Simulation summary

compound & symmetry & case & theory & conduction-band effective mass [m0] \\
\hline
AlGaSb$_{2}$ & Cm, no. 8 & uniaxial strain ∥ [001]: -0.8% & r2SCAN+rVV10 & 0.12 \\